Calculated properties

Crystal & Symmetry & Case & Method & Result \\
\hline
B3N2P & I-4m2 & -1% biaxial strain in the (100) plane & GFN1-xTB (tight binding) & strain energy E_s 3.469 meV per atom; avg. in-plane stress (+ = tension) -7.231 GPa \\
PbFCl-type LaSF & - & +1.5% biaxial strain in the (001) plane & DFT (PBEsol) & strain energy E_s 3.583 meV per atom; avg. in-plane stress (+ = tension) 2.174 GPa \\
low quartz (SiO2) & - & +2% biaxial strain in the (0001) plane, other dimensions held & DFT (PBEsol) & strain energy E_s 1.615 meV per atom; avg. in-plane stress (+ = tension) 1.355 GPa \\
MgAl2O4 spinel & Fd-3m & -4.5% biaxial strain in the (001) plane, other dimensions held & rigid-ion Morse (force field) & strain energy E_s 59.83 meV per atom; avg. in-plane stress (+ = tension) -25.06 GPa \\
NaCl-type BaTe & - & -2% biaxial strain in the (110) plane & PET-OMat-S+D3(BJ) (machine-learned potential) & strain energy E_s 6.494 meV per atom; avg. in-plane stress (+ = tension) -1.251 GPa \\
D022 VAl3 & I4/mmm & -2.4% uniaxial strain along [110], other dimensions held & MACE-MPA-0 (machine-learned potential) & strain energy E_s 7.988 meV per atom; applied uniaxial stress (σ > 0 for tension) -7.806 GPa \\
wurtzite GeC & - & +1% biaxial strain in the (0001) plane & DFT (PBEsol) & strain energy E_s 3.163 meV per atom; avg. in-plane stress (+ = tension) 4.810 GPa \\
cubic BeTe & F-43m & -2% uniaxial strain along [111] & GFN1-xTB (tight binding) & strain energy E_s 4.734 meV per atom; applied uniaxial stress (σ > 0 for tension) -3.517 GPa \\
tetragonal GaBP2 & P-4m2 & -1.5% biaxial strain in the (001) plane & rSCAN & strain energy E_s 5.386 meV per atom; avg. in-plane stress (+ = tension) -3.670 GPa \\
tetragonal GaAlN2 & P4/mmm & -3% uniaxial strain along [001], other dimensions held & DFT (PBEsol) & strain energy E_s 11.34 meV per atom; applied uniaxial stress (σ > 0 for tension) -14.22 GPa \\
B2 RuAl & - & -1.6% uniaxial strain along [110] & SevenNet-l3i5 (machine-learned potential) & strain energy E_s 1.773 meV per atom; applied uniaxial stress (σ > 0 for tension) -2.633 GPa \\
GeSiC2 & P-4m2 & +2% biaxial strain in the (100) plane, other dimensions held & DFT (PBE) & strain energy E_s 13.70 meV per atom; avg. in-plane stress (+ = tension) 9.297 GPa \\
zinc-blende BP & F-43m & -0.5% uniaxial strain along [111] & GFN1-xTB (tight binding) & strain energy E_s 0.332 meV per atom; applied uniaxial stress (σ > 0 for tension) -1.800 GPa \\
Ti & P6/mmm & +1.5% shear strain between [11-20] and [0001] & GFN1-xTB (tight binding) & strain energy E_s 0.273 meV per atom; shear stress σ_s 0.303 GPa \\
rocksaline MgMoN2 & - & +1% biaxial strain in the (0001) plane & DFT (PBEsol) & strain energy E_s 3.934 meV per atom; avg. in-plane stress (+ = tension) 6.730 GPa \\
rutile-type RuO2 & - & +1% biaxial strain in the (001) plane & GFN1-xTB (tight binding) & strain energy E_s 2.303 meV per atom; avg. in-plane stress (+ = tension) 2.807 GPa \\
rhombohedral InGaN2 & R3m & +3% uniaxial strain along [0001] & MACE-MPA-0 (machine-learned potential) & strain energy E_s 9.290 meV per atom; applied uniaxial stress (σ > 0 for tension) 7.311 GPa \\
rock-salt SrSe & Fm-3m & +1.5% biaxial strain in the (001) plane & WC & strain energy E_s 4.618 meV per atom; avg. in-plane stress (+ = tension) 1.596 GPa \\
hexagonal diamond Si & - & -3% biaxial strain in the (10-10) plane & modified Tersoff (force field) & strain energy E_s 26.53 meV per atom; avg. in-plane stress (+ = tension) -7.322 GPa \\
ScGaN2 & R-3m & +1% biaxial strain in the (0001) plane & DFT (PBE) & strain energy E_s 3.123 meV per atom; avg. in-plane stress (+ = tension) 4.622 GPa \\
antifluorite Na2S & - & +1% biaxial strain in the (001) plane & DFT-LDA & strain energy E_s 0.947 meV per atom; avg. in-plane stress (+ = tension) 0.677 GPa \\
antifluorite Li2Se & Fm-3m & +2% uniaxial strain along [111], other dimensions held & DFT (PBEsol) & strain energy E_s 1.555 meV per atom; applied uniaxial stress (σ > 0 for tension) 1.369 GPa \\
cubic NaSbF6 & Fm-3m & +3% uniaxial strain along [111], other dimensions held & DFT-LDA & strain energy E_s 1.830 meV per atom; applied uniaxial stress (σ > 0 for tension) 0.915 GPa \\
tetragonal B2NAs & P-4m2 & -1.5% uniaxial strain along [110] & DFT (PBE) & strain energy E_s 2.236 meV per atom; applied uniaxial stress (σ > 0 for tension) -4.969 GPa \\